compound  space group  system  functional  remark  result
Au$_4$Pt(101) surface  I4/m, #87  3.4 Å thick  AM05  doubtful  density of states within about 0.2 eV of the Fermi level 0.425 states/eV per atom
Ga$_4$In$_2$P$_5$As  P3m1, #156  -  DFT-HSE06  -  theoretical widest gap near the Fermi level 1.679 eV; theoretical gap between filled and empty levels 1.679 eV
CsTlK2S2  Pmn21, orthorhombic  -  SCAN  -  hole mass (harmonic mean over directions) 1.238 m_e; median energy of the optical transitions 4.890 eV
A15 Mo3Al  Pm-3n  Pb substituting for Al, 1 in 8  DFT-PBEsol  -  density of states within about 0.4 eV of the Fermi level 0.467 states/eV per atom
Pb$_2$MgSe$_3$  P-3m1, #164  tellurium-on-selenium substitution (TeSe) (next to 6 Pb), 1 of 12 replaced  DFT-PBEsol  -  substitution energy 0.58 eV
TaHf$_2$Se$_3$Te$_3$  P3m1, #156  neutral antisite tantalum on the hafnium sublattice (TaHf) (next to 6 Te), calculated in a cell of 36 atoms  vdW-DF3-opt2  -  density of states within about 0.4 eV of the Fermi level 0.394 states/eV per atom
Ti4Fe2As3  -  (010) film, about 11 Å thick ({10-10} on the underlying hexagonal axes), with Hf for the outermost Ti  DFT-r2SCAN  -  density of states within about 0.2 eV of the Fermi level 0.582 states/eV per atom; spin polarisation near the Fermi level -34.50 %; largest spin moment on one atom 2.685 μB
Ni$_2$SrSi  Pmmn, #59  neutral vacancy on the nickel sublattice (VNi), calculated in a cell of 32 atoms  DFT-r2SCAN  -  density of states within about 0.4 eV of the Fermi level 0.460 states/eV per atom
AuMg$_7$  Fm-3m, #225  -  HISS  doubtful  density of states within about 0.4 eV of the Fermi level 0.427 states/eV per atom
PbSn$_3$Ir  Aem2, #39  -  PET-MAD-S 1.6 (machine-learned potential)  -  formation energy -0.08 eV/atom
Mo$_9$W$_{10}$Hf$_2$C$_{21}$  P31m, #157  pair in the close arrangement  DFT-HSE06  -  density of states within about 0.4 eV of the Fermi level 0.228 states/eV per atom
ZnCrAlS4  Imma  Ga substituting for Al, 1 in 4  r²SCAN+rVV10  -  net spin moment of the cell 12 μB; largest spin moment on one atom 2.856 μB
Al$_2$Ga$_3$InTe$_6$  Cm, #8  -  PBEsol+D3(BJ)  doubtful: it includes the strain energy of another functional's geometry  energy of mixing from Ga2AlTe3 and In2AlTe3 in the C2/m structure -0.409 meV/atom
BiNiO$_4$(110) surface  I4$_1$md, #109  7.1 Å thick  DFT-r2SCAN  -  largest spin moment on one atom 0.975 μB
Sn$_3$Co$_2$Fe$_2$Cu$_2$Ge  Pmm2, #25  -  DFT-r2SCAN  doubtful  formation energy 0.10 eV/atom
Be3HgS4  P-43m  -  r²SCAN+rVV10  -  hole mass (harmonic mean over directions) 0.538 m_e
BiMg$_2$Li$_2$As  P-4m2, #115  -  DFT-r2SCAN  -  bulk modulus 42 GPa
La2Pd4InAl  P-3m1  (10-10) surface, 7.8 Å film  DFT-PBEsol  -  surface energy 1.46 J/m2
CrTe$_2$I  C2/m, #12  neutral vacancy on the chromium sublattice (VCr), 24-atom cell, chemical potentials of the pure elements  rVV10  -  formation energy 1.31 eV
In5GaN4Sb2  Cm  As substituting for N (site 3 of 4), 12.5% As  DFT-r2SCAN  -  lattice constant a 14.62 Å; lattice constant b 3.889 Å; lattice constant c 9.124 Å; mean distance from the doped site to its 4 nearest neighbours 2.573 Å; change in volume per atom 5.674 %
tristrontium dibismuthide  R-3c, #167  -  DFT-r2SCAN  -  lattice constant a 8.574 Å; lattice constant c 21.84 Å
Pt2CuGa  I4/mmm  -  rMS-RPBEl  -  density of states within about 0.4 eV of the Fermi level 0.265 states/eV per atom
PtIrScMg  P4mm, #99  cadmium-on-magnesium substitution (CdMg), 1 of 8 replaced  DFT-r2SCAN  -  lattice constant a 3.241 Å; lattice constant c 6.158 Å; mean distance from the doped site to its 14 nearest neighbours 2.957 Å; change in volume per atom 0.699 %
ZnMnF$_4$(010) surface  P2$_1$/c, #14  9.6 Å thick  DFT-HSE06  not the ground state  net magnetic moment 0.83 μB/atom